Q: What does DFT (PBEsol) give for Ag2InSn (P3m1, trigonal) (biaxial ε_∥ = -2%, (0001) plane)?
A: The volume is 20.5 A^3/atom.

Q: What does DFT (PBE) give for WSeTe (P-6m2, hexagonal) (remark: doubtful: it includes the strain energy of another functional's geometry)?
A: The formation energy per atom is -0.21 eV atom⁻¹.

Task: estimate the DFT (PBE) result for MnSnSe3 (R3, rhombohedral).
Answer: crystal density 5.514 g/cc, mean distance to the closest neighbouring atom 2.587 Å, lattice parameter a 6.773 Å, c-axis lattice parameter 18.68 Å and ⟨d⟩ from the Se site to its 4 NNs 2.708 Å

Task: estimate the MACE-MPA-0 (machine-learned potential) result for Mg4ZnCdO6 (Pm, monoclinic) (biaxial ε_∥ = -0.5%, (001) plane).
Answer: volume 10.3 A^3/atom

Task: estimate the MS2 result for Hf2CoNi2Si4 (Imm2, orthorhombic).
Answer: density of states within about 0.2 eV of the Fermi energy 0.634 states/eV per atom

Task: estimate the PET-OMat-S (machine-learned potential) result for SnGeSi3 (Cm, monoclinic).
Answer: min. optical phonon freq. at Γ (imag. as negative) 64.16 cm^-1

Q: What does PBE+D3(BJ) give for RhTe2 (P-3m1, trigonal) (lattice parameters set to NiTe2 values)?
A: The mean distance to the closest neighbouring atom is 2.614 Å and the ⟨d⟩ from the Rh site to its 6 NNs is 2.614 Å.

Q: What does DFT (PBE) give for La2Cu2In (P4/mbm)?
A: The density of states within about 0.2 eV of the Fermi energy is 0.775 states/eV per atom.

Q: What does PW91 give for ScV2N2Br (P-6m2) (remark: without LO-TO splitting)?
A: The highest-frequency Γ mode without LO–TO splitting is 509 cm^-1.

Task: estimate the DFT (PBE) result for InAu3O2 (R-3m, rhombohedral).
Answer: density of states within about 0.2 eV of the Fermi energy 0.017 states/eV per atom

Task: estimate the DFT-LDA result for FeCoSn2 (P6/mmm).
Answer: density of states within about 0.4 eV of the Fermi energy 0.911 states/eV per atom, spin polarization near the Fermi level -23.21 % and maximum atom-resolved spin moment 1.560 μ_B

Task: estimate the r2SCAN+D3(BJ) result for AlBAs2 (R3m, rhombohedral).
Answer: calculated smallest valence-to-conduction band gap at the same k-point 0.923 eV